[DFT-HSE06] α-arsenic telluride in C2/m, Ru_As, at the 4i position with 6 Te nearest neighbours at 2.87 Å on average (remark: this method missed its lab check on levels): zero-phonon line (ZPL) for electron capture at q = 0 = 0.47 eV, relaxation energy E_rel (electron capture, initial charge 0) = 0.08 eV, peak photon energy emitted if electron capture by the 0 charge state is radiative = 0.39 eV, photoluminescence linewidth at 300 K for recombination of a conduction-band electron with the defect in charge state 0 = 0.15 eV
[r²SCAN+rVV10//rev-vdW-DF2] CH₃NC(CH)O* → CH₃NC(C)O* + H* on Ru(101̄1) (remark: the same calculation in rev-vdW-DF2 missed its lab check): activation energy from the adsorbed reactant = 0.50 eV
[ωB97M-V/SMD//B3LYP-D4 with no outer waters] [Co(P₂O₇)(H₂O)₄]²⁻ dissolved in water, octahedral, quartet, ligand bound by 2 phosphoryl O; ligand, in any protonation state: pyrophosphate: HOMO energy = -9.148 eV, lowest virtual orbital energy εL (possibly a diffuse state) = 0.697 eV, Gibbs energy of solvation in a continuum solvent = -1080.0 kJ/mol, μ (center-of-mass origin) = 31.02 D
[ωB97M-V] the gas-phase reaction W(OEt)5 → W(OH)(OEt)4 + C2H4 (remark: not checked against measurements): one-step enthalpic barrier at 298 K = 234.1 kJ/mol, activation Gibbs energy ΔG‡ at 298 K and 1 bar for a single step = 236 kJ/mol, activation Gibbs energy ΔG‡ at 500 K and 1 bar for a single step = 236 kJ/mol, activation Gibbs energy ΔG‡ at 700 K and 1 bar for a single step = 236 kJ/mol, single-step entropy of the transition state relative to the reactants at 298 K and 1 bar = -6 J/(mol K)
[r²SCAN+rVV10] freestanding (001)-oriented HfO₂ thin film 6 cation layers thick, cut from the ferroelectric orthorhombic Pca2_1 phase, polar axis c, 1×2 cell, with 2 × (OH⁻ added on the positive face and H⁺ added on the negative face), doped with 1 N for O and 1 F for O per 52 Å² cell, dopants in the outermost cation layer at the polarization's negative face (remark: this method missed its lab check): energy of segregation from the center of the slab (negative if exothermic) = -1.677 eV per N
[B2GP-PLYP-D3(BJ)//ωB97X-D3(BJ)] gas-phase TiCl(OH)₃ fragmentation yielding TiCl(OH)₂ and OH (remark: not checked against measurements): bond dissociation energy D_0 = 4.49 eV
[ωB97M-V/SMD//B3LYP-D4] Ge-H bond cleavage in Ge(SiH₃)F₂-H (a cluster model of SiGe) by F⁻ in aqueous solution, 3 additional explicit water molecules, 1 M etchant, associative mechanism (remark: this method missed its lab check; the change with temperature is unreliable; ωB97M-V's barriers for Ge and SiGe are far above those from measured etch rates): Gibbs energy of activation at 80 °C taken as the largest increase from the reactants or any preceding minimum = 150.4 kJ/mol, common logarithm of the transition-state theory (TST) rate per bond per second in 1 molar etchant at 80 °C = -9.4
[B3LYP-D4/C-PCM] the first transition state in the aqueous cleavage of the Si-O bond of Si(CH3)(OH)2-OH (a cluster model of a low-k organosilicate) by F⁻, 3 further explicit waters, etchant at 1 mol/L, associative path; at this point: Si-F forms: d(Si–O) for the bond to the leaving group = 1.697 Å, magnitude of the unstable-mode frequency = 163 cm⁻¹, Si···F distance for the bond being formed = 2.274 Å, ∠(forming bond, bond to LG) = 175 degrees